First-principles data

LC-ωPBE-D3(BJ)/SMD//B3LYP-D4 predicts that the cleavage of the Ge–Ge bond in Ge(GeH3)(OH)2-GeH3 (Ge cluster model) by HF in aqueous solution (6 additional explicit H₂O, etchant at 1 mol L⁻¹, associative reaction path) (remark: this method missed its lab check; the change with temperature is unreliable; ωB97M-V's barriers for Ge and SiGe are far above those from measured etch rates) has a log10 of the per-bond transition state theory rate in s⁻¹ at 80 °C in 1 M etchant of -10.6.

r2SCAN-D4/SMD//B3LYP-D4 predicts that HF2⁻-driven scission of the Ge–O bond of Ge(GeH3)3–OGeH3, a cluster model of native germanium oxide, in aqueous solution (3 additional explicit H₂O, etchant at 1 mol L⁻¹, associative reaction path) (remark: this method missed its lab check; the change with temperature is unreliable) has a log10 of the per-bond transition state theory rate in s⁻¹ at 80 °C in 1 M etchant of 1.8.

r2SCAN-D4/SMD//B3LYP-D4 gives the cleavage of the Si–Ge bond by aqueous F⁻ in the SiF3-Ge(SiH3)3 cluster model of SiGe (3 additional explicit H₂O, etchant at 1 mol L⁻¹, associative reaction path) (remark: this method missed its lab check; the change with temperature is unreliable; rough, as its top isn't a saddle; ωB97M-V's barriers for Ge and SiGe are far above those from measured etch rates) a log10 of the per-bond transition state theory rate in s⁻¹ at 80 °C in 1 M etchant of 7.4.

ωB97M-V/SMD//B3LYP-D4 gives the aqueous cleavage of the Hf-O bond of Hf(OH)3-OTi(OH)3 (a cluster model of doped or mixed HfO2) by F⁻ (microsolvated by 3 extra waters, 1 mol/L etchant, metal binds the entering ligand first) (remark: this method missed its lab check; the change with temperature is unreliable; the metal has fewer neighbors than in many solids, so may react far more easily than its film; the metal may hold too few waters; ωB97M-V's barriers on metals are below measured ones; forms with a further bridge, which can be much lower, were left out) a log10 of the per-bond transition state theory rate in s⁻¹ at 80 °C in 1 M etchant of 3.8.